We ran r2SCAN on Ta substituting for W at the (112) coherent twin boundary in W (space group No. 229) and found that its Bader charge of Ta (on the site nearest the fault plane) is 0.83 e, its distance from Ta to its nearest atom (on the site nearest the fault plane) is 2.767 Å, its Bader charge of Ta (far from the fault) is 0.82 e, its distance from Ta to its nearest atom (far from the fault) is 2.762 Å and its relaxation volume (far from the fault) is 1.7 Å³.
We ran r²SCAN+rVV10 on the ligand transfer F* + TiCl4 → Cl* + TiFCl3, which hands Cl to a top Al atom (originally bonded to 2 O and 2 F; already with 2 Cl in place of as many F) on fluorinated alpha-Al2O3(0001), 10.2 F/nm² (cell area 1.37 nm²) (remark: the ligand ends on another atom; the starting surface has a lower form) and found that its Cl-Al distance in the product between the atoms that were meant to bond is 4.85 Å.
We ran r2SCAN on AlSb (space group No. 216) (under [110] uniaxial tensile stress) and found that its true tensile stress (at 30% tensile strain) is 9.77 GPa.
When 4H polytype SiC(11-20), adsorbed F coverage 22.4 nm⁻² on the initially clean surface (cell area 1.07 nm²) is calculated with r²SCAN+rVV10 (remark: a rebuilt layer, which a real surface needn't reach; this method missed its lab check on level shifts), the shift of the vacuum level from the unmodified surface (against the potential deep in the slab) is 1.56 eV.
When the H–Y complex (H_{i}–Y_{Hf}) in ordered Hf0.5Zr0.5O2 (space group No. 7) (polar orthorhombic phase, Hf and Zr in alternate (001) planes, charge +1, spin 1/2, about C1 symmetry, nucleus: Hf with 7 O at 2.07 to 2.16 Å and 1 H at 2.42 Å, 3.22 Å from the atom with the most spin) is calculated with DD-PBE0 on HSE06 geometries (remark: the isotropic part lacks core polarization), the isotropic ¹⁷⁷Hf hyperfine coupling a is -5.22 MHz and the axial ¹⁷⁷Hf hyperfine coupling b (A∥ = a + 2b) is -0.16 MHz.
We ran PBEsol on HSE06 geometries on substitutional Bi (Bi_{Si}) in Si (charge 0, spin 1/2, about Td symmetry, nucleus: Si with 4 Si at 2.36 Å, 5.91 Å from the atom with the most spin, mean of 24 alike) (remark: the cell is far too small for this state; rough, as it's sensitive to the k-mesh; the isotropic part lacks core polarization) and found that its isotropic ²⁹Si hyperfine coupling a is -6.62 MHz and its axial ²⁹Si hyperfine coupling b (A∥ = a + 2b) is -0.09 MHz.
We ran BEEF-vdW on rescaled rev-vdW-DF2 geometries on the tetragonal MoSi2(110) surface (Mo/Si-terminated) containing one S-on-Mo point defect 2.3 Å deep (S moves off-site on relaxation) (remark: the same calculation in rev-vdW-DF2 missed its lab check on pure metals) and found that its substitution energy (S taken from gaseous H2S minus H2, Mo returned to solid Mo) is 4.02 eV and its segregation energy (from the like site 4.6 Å deep, negative if this site is favored) is -1.10 eV.
When the reaction OH* + EtOH → OEt* + H2O (surface group's replacement) on OH-terminated α-cristobalite SiO2(101) with 4.9 OH nm⁻² as single silanols (simulation cell of area 1.63 nm²) is calculated with r²SCAN+rVV10, the zero-point correction to the activation barrier (from the adsorbed state) is -0.09 eV, the zero-point correction to the transition-state energy (relative to the separated reactants) is -0.02 eV, the zero-point correction to the adsorption energy before reaction is 0.07 eV and the zero-point correction to the reaction energy (from the separated reactants to the separated products) is -0.05 eV.